Computed values

At the r²SCAN-L level, TaAsP (P2/c) (+0.8% uniaxial deformation along [010]) shows a mean atomic volume of 17 Å^3/atom. At the r²SCAN+D3(BJ) level, CdSn2ZnO4 (Imm2) shows a mean atomic volume of 16 Å^3/atom. At the PET-OMat-S (machine-learned potential) level, FeGa5 (I4/mcm) shows a lowest q = 0 optical phonon frequency ν_opt (minus sign if imaginary) of 35.71 cm⁻¹. At the PBEsol0 level, RbSeO2F (P21/m) shows a theoretical VBM–CBM gap of 5.6 eV. According to HSE06 hybrid DFT, K3TeO4F (P-43m) has a m_e* of 0.69 mₑ. At the r2SCAN meta-GGA level, BaPbSnBiO6 (F-43m) shows a N(E) within ~0.2 eV of E_F of 0.110 states/eV per atom. At the DFT-LDA level, Cd2NiO3 (P-3m1) shows a N(E) within ~0.2 eV of E_F of 0.240 states/eV per atom, a DOS spin polarization near E_F of 32.97 % and a max. atomic spin moment m_s of 1.442 μ_B. At the r2SCAN meta-GGA level, Sn2WMoS8 (P3m1) shows an optical reflectivity at a wavelength of 589 nm of 37.06 %, a refractive index at 589 nm of 3.956, a 589 nm extinction coefficient of 0.762, a refractive index at 193 nm of 2.352 and a 193 nm extinction coefficient of 2.437. According to PET-OMat-S (machine-learned potential), Hf2Ni4ZnGa (P-31m) has a mean atomic volume of 14 Å^3/atom. According to rVV10, C18H10F2N2 (P21/c) has a formation energy per atom of -0.2 eV/atom. According to r2SCAN meta-GGA, C14 NbCo2 (P63/mmc) has a N(E) within ~0.4 eV of E_F of 1.157 states/eV per atom, a DOS spin polarization near E_F of -20.17 % and a max. atomic spin moment m_s of 1.737 μ_B. At the HSE06 hybrid DFT level, Na3AuS2 (R32) shows a m_e* of 0.52 mₑ. According to DFT (PBEsol), Pd6Pt (C2/m) has a lowest q = 0 optical phonon frequency ν_opt (minus sign if imaginary) of 94.70 cm⁻¹. According to HSE06 hybrid DFT, VNi (I41/amd) has a magnetic moment per atom of 0.9 μ_B/atom. According to optPBE-vdW, Ge5Si4C (Imm2) ((001) in-plane biaxial strain of +3%) has a N(E) within ~0.2 eV of E_F of 0.058 states/eV per atom. At the DFT (PBEsol) level, Y6MoO12 (R-3) shows a mean atomic volume of 13 Å^3/atom. At the DFT (PBEsol) level, KAgO2 (C2/m) shows a formation energy per atom of -0.7 eV/atom. At the r2SCAN meta-GGA level, Ni5TlAs (P4/mmm) shows a N(E) within ~0.2 eV of E_F of 0.236 states/eV per atom. At the mTASK level, PdGaF6 (C2/m) (remark: doubtful: the average over energy may be far from the value at the Fermi level itself, and can even change the other way) shows a N(E) within ~0.2 eV of E_F of 0.673 states/eV per atom. According to HSE06 hybrid DFT, a free-standing 2D crystal of GaB3N2P2 (uniaxial strain of -1% in the sheet plane, transverse to the shortest primitive vector) has a theoretical VBM–CBM gap of 2.6 eV. At the PET-OMat-S (machine-learned potential) level, ZrPtGe4 (P2/m) (remark: without LO-TO splitting) shows an ω_max(Γ) of 219 cm⁻¹. At the r²SCAN+D3(BJ) level, Ca2CrO3Br (P4/nmm) (remark: not the ground state) shows a magnetic moment per atom of 0.4 μ_B/atom. According to r2SCAN meta-GGA, K2InYI6 (R3) has a theoretical minimum direct band gap of 2.965 eV. At the HSE06+D3(BJ) level, TaFeTe2 (P3m1) (parallel magnetic moments) shows a magnetic moment per atom of 0.2 μ_B/atom.